## CdIn2SnP4 (space group I-42m)
r²SCAN+rVV10 results
net moment: 0.00 μB/atom